Compound & Symmetry & Case & Theory & Remark & Result \\
\hline
tetragonal HfNi$_{2}$Si$_{2}$ & #129 & (100) surface, 5.5 Å slab & vdW-DF2 & - & D(E) averaged from about 0.2 eV below to about 0.2 eV above E$_{F}$ 0.649 states/eV per atom \\
monoclinic In$_{2}$Al$_{5}$P$_{3}$Sb$_{4}$ & #8 & neutral aluminum vacancy defect (site 5 of 5), supercell of 42 atoms & r²SCAN & - & computed E$_{LUMO}$ − E$_{HOMO}$ 0.000 eV \\
tetragonal Sc$_{3}$RuPt$_{2}$ & #123 & neutral ruthenium-on-platinum antisite, supercell of 24 atoms & GGA-PBEsol & - & D(E) averaged from about 0.4 eV below to about 0.4 eV above E$_{F}$ 0.394 states/eV per atom \\
orthorhombic Ag$_{5}$Al & #59 & neutral silver vacancy defect (site 2 of 3), supercell of 24 atoms, under aluminum-rich conditions & AM05 & doubtful: it includes the strain energy of another functional's geometry & formation enthalpy 1.0 eV \\